formula & system & method & remark & result \\
\hline
reaction MoCp(CO)2(NO)* → Mo(cyclo[CCHCHCHCH])(CO)2(NO)* + H* on Mo(110) precovered with 1.1 (Cp) per nm² & lateral cell area: 1.75 nm² & harmonic transition-state theory on optB88-vdW//rev-vdW-DF2 & the same calculation in rev-vdW-DF2 missed its lab check on clean surfaces' barriers; it may split as it lands; the barrier may be too high, as the path starts above the reactants' lowest state; may be too fast, as any rise to the separated fragments isn't counted & log10 of the forward rate constant in s⁻¹ (200 °C) -9.9; log10 of the forward rate constant in s⁻¹ (300 °C) -6.0; log10 of the forward rate constant in s⁻¹ (400 °C) -3.2 \\
surface reaction N$_2$H$_4$(ads) + Cl(ads) → NH$_2$NH(ads) + HCl(ads) on Rh(111) bearing 4.0 preadsorbed Cl per nm² & lateral cell area: 1.01 nm² & harmonic transition-state theory on optB88-vdW//rev-vdW-DF2 & the same calculation in rev-vdW-DF2 missed its lab check on clean surfaces' barriers & log10 of the forward rate constant in s⁻¹ (200 °C, per site at unit coverages) 1.9; log10 of the forward rate constant in s⁻¹ (300 °C, per site at unit coverages) 4.1; log10 of the forward rate constant in s⁻¹ (400 °C, per site at unit coverages) 5.6 \\